Compound & System & Method & Remark & Result \\
\hline
a free-standing (001) film of 3 cation layers cut from polar orthorhombic (Pca21) ZrO2 & polar axis c, 1×2 cell, with 1 × (O²⁻ added on the positive face and O²⁻ taken off on the negative face) per 53 Å² cell & LDA on r2SCAN+rVV10 geometries & not checked against measurements; it may have no barrier to the lower form; rough, as the bare film leaves this phase; only metastable & energy change ΔE on adding charges to the faces of the bare film, per pair (negative if exothermic) 2.317 eV \\
freestanding (100)-oriented tetragonal HfO$_{2}$ (P42/nmc) thin film with a thickness of 8 cation layers & indexed with a = 3.6 Å, b = 3.6 Å, c = 5.2 Å, coverage of 1 HCl per 37 Å² on each surface & one-shot HSE06 on r2SCAN+rVV10 orbitals and geometries & not checked against measurements; rough, as the bare film leaves this phase & adsorption energy per HCl relative to the bare film (negative if favorable) -1.639 eV \\
substrate-free Hf$_{0.5}$Zr$_{0.5}$O$_{2}$ film with a thickness of 3 cation layers, cut parallel to the (111) plane of the polar Pca21 crystal & P ∥ c, alternating Hf/Zr planes, 4 H$_{2}$O(ads)/45 Å² on each face & HSE06 on r2SCAN+rVV10 geometries & the same calculation in r2SCAN+rVV10 missed its lab check; includes the effect of the field from its faces' net charge & adsorption energy per H$_{2}$O relative to the bare film (negative if favorable) -0.988 eV \\